{"compound": "BiSc2TaO8", "space_group": "Cmmm, orthorhombic", "method": "r2SCAN", "NN Ta–O separation [Å]": 1.97, "NN Bi–O separation [Å]": 2.03, "NN Sc–O separation [Å]": 2.07}
{"compound": "Sr2ZnGaN", "space_group": "P21/m, monoclinic", "method": "r2SCAN", "NN Zn–N separation [Å]": 1.92, "NN Sr–N separation [Å]": 2.55, "NN Zn–Ga separation [Å]": 2.56}
{"compound": "Pt2GeO6", "space_group": "C2/m, monoclinic", "method": "r2SCAN+rVV10", "NN Ge–O separation [Å]": 1.90, "NN Pt–O separation [Å]": 2.01}
{"compound": "La2AgAu3In4", "space_group": "P-4m2, tetragonal", "method": "r2SCAN", "NN Au–In separation [Å]": 2.66, "NN Ag–In separation [Å]": 2.74, "NN La–Au separation [Å]": 3.50}
{"compound": "SrCaAgSi3", "space_group": "Fmmm, orthorhombic", "method": "r2SCAN", "d_NN(Si–Si) [Å]": 2.32, "NN Ag–Si separation [Å]": 2.48, "NN Ca–Si separation [Å]": 3.20, "NN Sr–Ag separation [Å]": 3.31}
{"compound": "Eu2ZnNiO6", "space_group": "P21/c, monoclinic", "method": "r2SCAN+U", "NN Ni–O separation [Å]": 1.87, "NN Zn–O separation [Å]": 2.02, "NN Eu–O separation [Å]": 2.32}
{"compound": "Sc3AsO7", "space_group": "C2221, orthorhombic", "method": "r2SCAN", "NN As–O separation [Å]": 1.78, "NN Sc–O separation [Å]": 2.03}
{"compound": "SrThCu2Si2", "space_group": "P-3m1, trigonal", "method": "r2SCAN", "NN Cu–Si separation [Å]": 2.43, "NN Th–Si separation [Å]": 3.09, "NN Sr–Cu separation [Å]": 3.32}
{"compound": "RbFe2AuI8", "space_group": "C2/m, monoclinic", "method": "r2SCAN+U+rVV10", "NN Fe–I separation [Å]": 2.55, "NN Au–I separation [Å]": 2.69, "NN Rb–I separation [Å]": 3.65}
{"compound": "SrMgPt2Sn", "space_group": "I-4m2, tetragonal", "method": "r2SCAN", "d_NN(Pt–Pt) [Å]": 2.65, "NN Mg–Pt separation [Å]": 2.70, "NN Pt–Sn separation [Å]": 2.70, "NN Sr–Pt separation [Å]": 3.35}
{"compound": "KEuMo2O8", "space_group": "P-1, triclinic", "method": "r2SCAN", "NN Mo–O separation [Å]": 1.72, "NN Eu–O separation [Å]": 2.34, "NN K–O separation [Å]": 2.64}
{"compound": "BaAg2F4", "space_group": "I41/a", "method": "r2SCAN", "NN Ag–F separation [Å]": 2.19, "NN Ba–F separation [Å]": 2.67}
{"compound": "C5H6N6", "space_group": "P2/c", "method": "r2SCAN+rVV10", "NN C–H separation [Å]": 1.08, "NN C–N separation [Å]": 1.32}
{"compound": "LaAuCd2", "space_group": "Cmcm, orthorhombic", "method": "r2SCAN", "NN Au–Cd separation [Å]": 2.86, "NN La–Au separation [Å]": 3.07}
{"compound": "K2Cr2VS6", "space_group": "C2/m, monoclinic", "method": "r2SCAN", "NN V–S separation [Å]": 2.40, "NN Cr–S separation [Å]": 2.42, "NN K–S separation [Å]": 3.13}
{"compound": "La2CeTbN4", "space_group": "P2/m, monoclinic", "method": "r2SCAN", "NN Ce–N separation [Å]": 2.47, "NN Tb–N separation [Å]": 2.49, "NN La–N separation [Å]": 2.63}
{"compound": "YSc4S4", "space_group": "C2/m, monoclinic", "method": "r2SCAN", "NN Sc–S separation [Å]": 2.54, "NN Y–S separation [Å]": 2.68}
{"compound": "WMoCo", "space_group": "Fddd, orthorhombic", "method": "r2SCAN", "d_NN(Co–Co) [Å]": 2.40, "NN W–Co separation [Å]": 2.50, "NN Mo–Co separation [Å]": 2.53}
{"compound": "V12AuGe3", "space_group": "Pmmm, orthorhombic", "method": "r2SCAN", "d_NN(V–V) [Å]": 2.34, "NN V–Ge separation [Å]": 2.63, "NN V–Au separation [Å]": 2.67}
{"compound": "Sr2IrPdAl4", "space_group": "Amm2", "method": "r2SCAN", "NN Ir–Al separation [Å]": 2.52, "NN Pd–Al separation [Å]": 2.57, "NN Sr–Ir separation [Å]": 3.06, "NN Sr–Pd separation [Å]": 3.06}
{"compound": "HfRh2Cu", "space_group": "P4/mmm, tetragonal", "method": "r2SCAN", "NN Hf–Rh separation [Å]": 2.70, "NN Rh–Cu separation [Å]": 2.70}
{"compound": "SrCu2Zn", "space_group": "R-3m, rhombohedral", "method": "r2SCAN", "NN Cu–Zn separation [Å]": 2.48, "NN Sr–Cu separation [Å]": 2.99}
{"compound": "Ca2SnN2", "space_group": "Cmce, orthorhombic", "method": "r2SCAN", "NN Sn–N separation [Å]": 2.06, "NN Ca–N separation [Å]": 2.41}
{"compound": "LiTl2RuCl6", "space_group": "P-3m1, trigonal", "method": "r2SCAN+rVV10", "NN Ru–Cl separation [Å]": 2.37, "NN Li–Cl separation [Å]": 2.49, "NN Tl–Cl separation [Å]": 3.31}